First-principles data

| Compound | Symmetry | Case | Method | Result |
|---|---|---|---|---|
| RaPtH3 | C2/c | - | r2SCAN | ε∞ (r2SCAN) 6.29 |
| Pa2Fe3Co | Pmna | - | r2SCAN | bulk elastic modulus 133 GPa |
| NiPd3Si4 | P21/m | (012) surface, no spin | r2SCAN | E_surf 1.29 J m⁻² |
| Th2NpO6 | P-3m1 | - | r2SCAN+U | volumetric mass density 10.33 g/cm^3; E_compound − E_competing phases 8 meV per atom |